First-principles data

Compound; Case; Theory; Remark; Result
gaseous In(dmp)3; dmp: 3-dimethylaminopropyl; PBE0-D3(BJ); -; "dipole moment 0.69 D; HOMO energy -5.53 eV; computed HOMO-LUMO gap 5.28 eV; zero-point energy 1319.8 kJ/mol; standard entropy at 298 K 691 J/(mol K); harmonic wavenumber of the strongest infrared band 2975 cm-1"
amorphous phase of In-Ga-Zn-O with 1:3:2 cation stoichiometry; "O atom (bonded to 2 Ga and 1 Zn; 2.64 Å from the defect) at interstitial H (charge +1; as a hydroxyl; nearest metals Zn at 2.4 Å, Zn at 2.5 Å, Ga at 2.6 Å, Zn at 2.7 Å and In at 2.7 Å)"; r2SCAN meta-GGA; "such values missed their lab check; a learned potential made the glass"; "quadrupole coupling C_Q of ¹⁷O 4.63 MHz; field-gradient asymmetry η 0.60"
cleavage of hydrogen from surface-bound SiH4, with SiH3 and H both staying adsorbed, on NbSi2(10-12) terminated by silicon; -; RPBE//rev-vdW-DF2; -; "activation barrier from the adsorbed reactant 0.04 eV; energy of the transition state relative to the gas-phase reactant -0.18 eV"
Ni in place of one Pt atom in the top plane of the Pt(111) surface; -; RPBE on rescaled rev-vdW-DF2 geometries; "the same calculation in rev-vdW-DF2 missed its lab check on pure metals; reference state: magnetic, but relaxed without spin"; segregation energy (from the like site 4.6 Å deep, negative if this site is favored) 0.53 eV
amorphous In-Ga-Zn oxide (In:Ga:Zn = 4:1:1); "Zn atom (neighbours O at 1.92, 1.95, 2.15 and 2.24 Å; H at 1.91 Å; nearest metal In at 2.76 Å; 1.9 Å from the defect) at an O vacancy holding one H (charge +1; as H on metal; the missing O was bonded to 3 In and 1 Zn; nearest metals Zn at 1.9 Å, In at 2.1 Å, In at 2.2 Å, In at 2.4 Å and In at 3.6 Å)"; r2SCAN meta-GGA; "not checked against measurements; a learned potential made the glass; without the cell's charged background, about 0.2 eV higher per unit of positive charge; with the core hole its sign may differ"; "initial-state Zn 1s binding-energy shift (relative to its element's mean in the defect-free film) 0.94 eV; initial-state Zn 1s binding-energy shift (relative to the same atom without the defect) 0.43 eV"
c-Si; Sn-vacancy complex (SnSi–VSi), charge 0, spin 1, about D3d symmetry, nucleus: Si with 4 Si at 2.36 to 2.39 Å, 3.92 Å from the atom with the most spin, mean of 6 alike; DD-PBE0 on HSE06 geometries; the ground state is unsure; net spin on the atom (in its Voronoi cell) 0.013 electrons
amorphous Ga2O3 with one O atom replaced by N; O site, d(Ga–O) = 1.86, 1.89, 1.96 Å in the defect-free cell; DD-PBE0; "a learned potential made the glass; not checked against measurements, and a related check on crystals missed; a single hole may be bound too weakly; one site in one model"; effective correlation energy U 0.37 eV
bare RuAl(110); C atom (bonded to 3 H and C) of intact adsorbed acetic acid, coverage 1.00 per nm²; RPBE ΔSCF on r2SCAN+rVV10 geometries; not checked against measurements; core-level C 1s binding-energy shift (relative to C bonded to 3 H and C in gaseous AcOH, after adding the adsorbate-free surface's work function) -1.82 eV
Cl on O's site in amorphous In-Ga-Zn oxide (In:Ga:Zn = 2:1:1); at an O site originally bonded to Ga at 1.84 Å, Zn at 1.86 Å, In at 2.14 Å; HSE06 (relaxed in HSE06); "a learned potential made the glass; not checked against measurements; one site in one model; includes a lasting rearrangement of the glass"; "reaction energy of filling the O vacancy (negative if favourable) (from ½Cl2, charge 0 when empty and +1 when filled, Fermi level at the conduction band minimum) -2.26 eV; reaction energy of filling the O vacancy (negative if favourable) (from ½Cl2, charge +2 when empty and +1 when filled, Fermi level at the conduction band minimum) -1.88 eV"
Cl on O's site in amorphous InGaZnO4 of low density (5.24 g/cm³); charge +1, as a chloride ion, with Cl bonded to Ga at 2.23 Å, Ga at 2.41 Å; r2SCAN meta-GGA; a learned potential made the glass; "highest harmonic wavenumber of the defect's atoms, with the host held 311 cm-1; Bader charge of that Cl -0.62 e"
amorphous Ga-Zn oxide (Ga:Zn = 1:1); "Ga atom (neighbours O at 1.79, 1.83 and 1.85 Å; H at 1.70 Å; nearest metal Ga at 3.00 Å; 1.7 Å from the defect) at an O vacancy holding one H (charge 0; as H on metal; the missing O was bonded to 2 Ga and 1 Zn; nearest metals Ga at 1.6 Å, Ga at 1.9 Å, Zn at 2.5 Å, Zn at 3.0 Å and Zn at 3.3 Å)"; HSE06 on r2SCAN geometries; "a learned potential made the glass; this form is never the stable one in HSE06"; "net s spin on the atom (in its PAW sphere) 0.011 electrons; net p spin on the atom (in its PAW sphere) 0.027 electrons; net d spin on the atom (in its PAW sphere) 0.007 electrons"
SiH2OH* → SiH2* + OH* on Ru(0001); -; harmonic transition-state theory on RPBE//rev-vdW-DF2; the barrier may be far too high, as the path may not begin at the reactant's lowest pose; log10 of the backward rate constant in s⁻¹ (300 °C, per site at unit coverages) 8.5
bare tungsten(110); reaction acetone → C3H5O* + H* (by C-H scission), surface cell area 1.13 nm²; optB88-vdW//r2SCAN+rVV10; not checked against measurements; reaction energy (from the separated reactants to the adsorbed products, with the surface annealed) -2.27 eV
Al adatom on Al-terminated L10 TiAl(001); unreconstructed surface, lowest-energy termination; RPBE; the same calculation in r2SCAN missed its lab check on pure metals' adatoms; "migration barrier 0.81 eV; activation energy of diffusion, formation plus migration (stoichiometric crystal at 300 °C) 1.30 eV"
Al/Ir-terminated IrAl(110) with adsorbed HN(CH3)2; -; rev-vdW-DF2; -; "zero-point energy change on adsorption 0.07 eV; net Bader charge on the adsorbate -0.07 e; work function change on adsorption (one adsorbate per 1.02 nm²) -1.10 eV; highest harmonic wavenumber of the adsorbate 3276 cm-1"
5-atom Au cluster on the Ti(0001) surface; lowest total energy among the structures sampled, no cluster-surface reaction; DFT (PBEsol); "the same calculation in r2SCAN+rVV10 missed its lab check; the program warned about an electronic state; the slab's magnetism may be an artefact"; "binding energy per atom against isolated adatoms (positive if bound) -0.03 eV; energy to detach one atom as an isolated adatom -0.06 eV; energy per atom relative to the bulk metal -0.93 eV; binding energy per atom against free atoms (positive if bound) 4.67 eV; energy to split into adsorbed clusters of 3 and 2 atoms -0.04 eV"